First-principles data

Formula, Symmetry, Method, Remark, Formation energy per atom [eV atom⁻¹], experiment
Ni2Se3, #167, OFR2, doubtful: it includes the strain energy of another functional's geometry, -0.3, -
ordered Ca4Mg1.5Zn1.5, #38, r2SCAN, -, -0.1, -
γ-Sr2GeSe4, -, PET-OMAD-S (machine-learned potential), -, -1.3, -
Fe3Ni8, #12, HSE06, doubtful: it includes the strain energy of another functional's geometry, -0.2, -
CoNi2Ga3, P4/mmm, HSE06, doubtful: it includes the strain energy of another functional's geometry, -0.3, -
MoIr5, #12, PET-OMAD-S (machine-learned potential), -, -0.2, -
ordered MgSiP1.5As0.5, #5, MACE-MPA-0 (machine-learned potential), -, -0.4, -
Au5In5Sn2Bi3, #160, r2SCAN, -, -0.1, -
Mg4Zr4Pd3Pt5, #8, HSE06, -, -1.0, -
In4AlP4Sb, Imm2, N12, doubtful: it includes the strain energy of another functional's geometry, -0.2, -
ordered In0.5Ga0.5S0.5Se0.5, #8, PET-OMat-S+D3(BJ) (machine-learned potential), -, -0.6, -
c-indium sesquioxide, -, MACE-MPA-0 (machine-learned potential), -, -1.7, formation enthalpy = -221.3 kcal/mol (298 K)